r²SCAN gives monoclinic Fe1 Ti4 V1 (space group No. 12) an elastic constant (C46) of -16.5 GPa.